Simulation summary

Compound & Symmetry & System & Method & Remark & Substitution energy E_sub [eV] \\
\hline
rhombohedral BaTiO₃ & R3m, rhombohedral & N dopant on an O site, sublattice concentration 1/21 & r2SCAN+rVV10 & doubtful: it includes the strain energy of another functional's geometry & 5.20 \\
Ge & - & substitutional Si dopant, sublattice concentration 1/54 & SevenNet-0 (machine-learned potential) & - & -0.07 \\
InCuGa2O4 & P-6m2 & Al substituting for Ga, 1 in 8 & GGA-PBEsol & - & -2.85 \\
VO₂(R) & - & Sb dopant on a vanadium site, sublattice concentration 1/8 & GGA-PBEsol & doubtful & 3.23 \\
Sn₄S₃Se₅ & Pm, monoclinic & Bi dopant on a S site (site 1 of 3), sublattice concentration 1/6 & DFT-LDA & doubtful: it includes the strain energy of another functional's geometry & 1.32 \\
InAl₂P₃ & Cm, monoclinic & Cd dopant on an In site, sublattice concentration 1/6 & r²SCAN & doubtful: it includes the strain energy of another functional's geometry & 1.36 \\
NaSn₂ & C2/m, monoclinic & Pb dopant on a Sn site (site 2 of 5), sublattice concentration 1/16 & DFT-LDA & doubtful: it includes the strain energy of another functional's geometry & 0.15 \\
InAlAsBi & R3m, rhombohedral & Si dopant on an As site, sublattice concentration 1/7 & PBE+D3(BJ) & doubtful: it includes the strain energy of another functional's geometry & 1.33 \\